First-principles data

formula & system & method & remark & result \\
\hline
intermediate in the aqueous oxidation of the Ge-Ge bond of Ge(OH)3-GeH3 (a cluster model of germanium) by HO2⁻ & 3 further explicit waters, etchant at 1 mol/L, multistep oxidation; at this point: adduct & ωB97M-V/SMD//B3LYP-D4 & - & Wiberg bond index of the Ge–Ge bond to the leaving group 0.88; IAO-derived charge of the germanium center 1.33 e; IAO charge q(Ge) of the leaving atom 0.22 e \\
first intermediate in the aqueous cleavage of the Ge-Ge bond of GeHF2-GeH3 (a cluster model of germanium) by HF2⁻ & 3 further explicit waters, etchant at 1 mol/L, associative path; at this point: adduct & ωB97M-V/SMD//B3LYP-D4 & - & Wiberg bond index of the Ge–Ge bond to the leaving group 0.94; IAO-derived charge of the germanium center 1.14 e; IAO charge q(Ge) of the leaving atom 0.25 e \\
the transition state in the aqueous oxidation of the Ge-Ge bond of GeH2(GeH3)-GeH3 (a cluster model of germanium) by H2O2 with NH3 & 3 further explicit waters, etchant at 1 mol/L, its parts already together, one-step oxidation; at this point: 2 Ge-O bonds form, Ge-Ge breaks and O-O breaks & ωB97M-V/SMD//B3LYP-D4 & probably too high, as this functional overestimates saddles with a long O-O bond & Wiberg bond index of the Ge–Ge bond to the leaving group 0.70; IAO-derived charge of the germanium center 0.20 e; IAO charge q(Ge) of the leaving atom 0.42 e; Wiberg bond order of the Ge–O bond being formed 0.26 \\
second transition state in the aqueous cleavage of the Ge-Ge bond of Ge(SiH3)2(OH)-GeH3 (a cluster model of SiGe) by water & 3 further explicit waters, in pure water, associative path; at this point: Ge-Ge breaks & ωB97M-V/SMD//B3LYP-D4 & - & Wiberg bond index of the Ge–Ge bond to the leaving group 0.06; IAO-derived charge of the germanium center 0.82 e; IAO charge q(Ge) of the leaving atom -0.38 e \\
intermediate in the aqueous oxidation of the Ge-Ge bond of Ge(GeH3)F2-GeH3 (a cluster model of germanium) by HO2⁻ & 3 further explicit waters, etchant at 1 mol/L, multistep oxidation; at this point: adduct & ωB97M-V/SMD//B3LYP-D4 & - & Wiberg bond index of the Ge–Ge bond to the leaving group 0.94; IAO-derived charge of the germanium center 0.94 e; IAO charge q(Ge) of the leaving atom 0.29 e; WBI(Ge–O, new bond) 0.68 \\
first transition state in the aqueous cleavage of the Ge-Ge bond of Ge(OH)3-GeH3 (a cluster model of germanium) by HF & 3 further explicit waters, etchant at 1 mol/L, associative path; at this point: Ge-F forms and H transfer & ωB97M-V/SMD//B3LYP-D4 & - & Wiberg bond index of the Ge–Ge bond to the leaving group 0.91; IAO-derived charge of the germanium center 1.35 e; IAO charge q(Ge) of the leaving atom 0.29 e; Wiberg bond order of the Ge–F bond being formed 0.17 \\
the second transition state in the aqueous cleavage of the Ge-Ge bond of GeH2(OH)-GeH3 (a cluster model of germanium) by OH⁻ & 3 further explicit waters, etchant at 1 mol/L, associative path; at this point: Ge-Ge breaks & ωB97M-V/SMD//B3LYP-D4 & - & Wiberg bond index of the Ge–Ge bond to the leaving group 0.23; IAO-derived charge of the germanium center 1.09 e; IAO charge q(Ge) of the leaving atom -0.34 e \\
transition state in the aqueous oxidation of the Ge-Ge bond of GeH2(GeH3)-GeH3 (a cluster model of germanium) by H2O2 with F⁻ & 3 further explicit waters, etchant at 1 mol/L, its parts already together, one-step oxidation; at this point: 2 Ge-O bonds form, Ge-Ge breaks, O-O breaks and 2 H transfers & ωB97M-V/SMD//B3LYP-D4 & probably too high, as this functional overestimates saddles with a long O-O bond & Wiberg bond index of the Ge–Ge bond to the leaving group 0.66; IAO-derived charge of the germanium center 0.26 e; IAO charge q(Ge) of the leaving atom 0.40 e; Wiberg bond order of the Ge–O bond being formed 0.27 \\
the first intermediate in the aqueous cleavage of the Ge-Ge bond of Ge(GeH3)F2-GeH3 (a cluster model of germanium) by F⁻ & 3 further explicit waters, etchant at 1 mol/L, associative path; at this point: adduct & ωB97M-V/SMD//B3LYP-D4 & - & Wiberg bond index of the Ge–Ge bond to the leaving group 0.93; IAO-derived charge of the germanium center 1.02 e; IAO charge q(Ge) of the leaving atom 0.26 e \\
the transition state in the aqueous oxidation of the Ge-Ge bond of GeH2(GeH3)-GeH3 (a cluster model of germanium) by ClO⁻ & 3 further explicit waters, etchant at 1 mol/L, one-step oxidation; at this point: 2 Ge-O bonds form, Ge-Ge breaks and O-Cl breaks & ωB97M-V/SMD//B3LYP-D4 & - & Wiberg bond index of the Ge–Ge bond to the leaving group 0.72; IAO-derived charge of the germanium center 0.40 e; IAO charge q(Ge) of the leaving atom 0.25 e; Wiberg bond order of the Ge–O bond being formed 0.38 \\
intermediate in the aqueous oxidation of the Ge-Ge bond of Ge(GeH3)(SiH3)(OH)-GeH3 (a cluster model of SiGe) by H2O2 & 3 further explicit waters, etchant at 1 mol/L, multistep oxidation; at this point: adduct & ωB97M-V/SMD//B3LYP-D4 & - & Wiberg bond index of the Ge–Ge bond to the leaving group 0.95; IAO-derived charge of the germanium center 0.43 e; IAO charge q(Ge) of the leaving atom 0.25 e \\
intermediate in the aqueous cleavage of the Ge-Ge bond of Ge(SiH3)2(OH)-GeH3 (a cluster model of SiGe) by F⁻ & 3 further explicit waters, etchant at 1 mol/L, direct path with no adduct; at this point: with the bond broken and a new group on the center & ωB97M-V/SMD//B3LYP-D4 & - & Wiberg bond index of the Ge–Ge bond to the leaving group 0.08; IAO-derived charge of the germanium center 0.87 e; IAO charge q(Ge) of the leaving atom -0.40 e; WBI(Ge–F, new bond) 0.54 \\